[PBE] tetragonal Ca5Cl2Br8 (P4/n): energy of formation = -2.19 eV/atom
[PBEsol] cubic Al4Sb3P (P-43m): energy of formation = -0.18 eV/atom